First-principles data

## CaPb2TeO6 (C2/m)
r2SCAN results
electron effective mass: 0.41 m_e

## Al4TeSe3At4 (No. 1)
TASK results
remark: doubtful
electron effective mass: 0.46 m_e

## LiZnSbO4 (I-4)
r2SCAN results
electron effective mass: 0.42 m_e

## CaMgSi (calcium magnesium silicide) (No. 216)
HSE12s results
electron effective mass: 0.33 m_e

## TiSn3S6Se2 (No. 12)
r2SCAN results
electron effective mass: 0.42 m_e

## Mg3CdHg2Se2Te4 (No. 1)
LDA results
electron effective mass: 0.08 m_e

## LiTaPtCd (No. 216)
PBEsol results
electron effective mass: 1.96 m_e

## K3In2I5 (No. 139)
r2SCAN results
electron effective mass: 0.34 m_e

## In4Se3S (No. 160)
optB86b-vdW results
electron effective mass: 0.09 m_e

## KBaBi (No. 216)
r2SCAN results
electron effective mass: 0.21 m_e

## Li4AuI2Cl (P2/m)
PBEsol results
electron effective mass: 0.25 m_e

## Te5Se3O18 (No. 146)
rVV10 results
electron effective mass: 2.04 m_e

## Cs2RuO2Cl4 (I4/mmm)
PBEsol results
remark: doubtful
electron effective mass: 8.62 m_e

## K2ThI6 (No. 162)
HSE06+D3(BJ) results
electron effective mass: 1.27 m_e

## K4CuP2S8 (No. 2)
r2SCAN results
remark: doubtful
electron effective mass: 2.98 m_e

## MgIn2GeO6 (No. 146)
PBEsol results
electron effective mass: 0.23 m_e

## Al2NP (No. 31)
AM05 results
remark: doubtful: the gap is so narrow that the bands may be inverted
electron effective mass: 0.23 m_e

## KNaCdS2 (No. 119)
SCAN+rVV10 results
electron effective mass: 0.26 m_e

## CsNaPH (No. 156)
r2SCAN results
electron effective mass: 0.35 m_e

## Tl2Cu6SeS3 (No. 8)
r2SCAN results
electron effective mass: 0.38 m_e

## Ba2SrCaTe4 (P2/m)
TASK results
remark: doubtful
electron effective mass: 0.39 m_e

## RbKNa2Se2 (No. 99)
HSE06 results
electron effective mass: 0.26 m_e

## K3TlIn2I6 (No. 8)
r2SCAN results
electron effective mass: 0.37 m_e

## Mg2SeTe (P4/mmm)
PBEsol results
electron effective mass: 0.24 m_e